Simulation summary

crystal, symmetry, system, theory, remark, result
Cu₂GeO₃, No. 9, -, MACE-MPA-0+D3(BJ) (machine-learned potential), -, formation energy -0.99 eV per atom
ordered Cd₀.₈Mg₀.₂Se₀.₈Te₀.₂, No. 44, -, mBEEF, -, formation energy -0.78 eV per atom
ordered Cd₀.₁₂₅Hg₀.₅Zn₀.₃₇₅Se, No. 160, -, DFT-PBEsol, without LO-TO splitting, highest zone-center phonon 221 cm⁻¹
CaMgAu2, P4/mmm, +2.4% shear strain between [100] and [001], HISS, -, computed band gap 0.00 eV